Within GAM, CsRbHOCl (space group P1) is found to have an elastic Debye temperature of 125.3 K. Within PBEsol, trigonal K₂InScS₄ (space group P3̄m1, No. 164) is found to have an elastic Debye temperature of 345.4 K. Within PBEsol, tetragonal AuNi₂Si (space group I4/mcm, No. 140) is found to have an elastic Debye temperature of 326.3 K. monoclinic Sc₂VC₂ (space group C2/c, No. 15) was studied in PBEsol, where its elastic Debye temperature equals 695.0 K. tetragonal YCoP₂ (space group I4̄m2, No. 119) was studied in HSE06, where its elastic Debye temperature equals 510.6 K. Within EAM (force field), orthorhombic PtPdCo₂Ni₂ (space group Imm2, No. 44) is found to have an elastic Debye temperature of 358.5 K. Within HSE06, tetragonal MgPt₂Al (space group I4/mmm, No. 139) is found to have an elastic Debye temperature of 330.7 K. triclinic NaSeO₄ (space group P1̄, No. 2) was studied in HISS, where its elastic Debye temperature equals 301.9 K.